With r²SCAN+rVV10, we obtain for SiH₂I₂ on an initially clean (10-10) surface of GaN (molecular adsorbate, areal density 1.01 nm⁻²) (remark: at best metastable, as a reacted form is lower in r2SCAN+rVV10) a shortest bond from adsorbate I to surface Ga of 3.00 Å, a largest change in I-Si bond length on adsorption of 0.025 Å and a largest change in Si-H bond length on adsorption of -0.001 Å.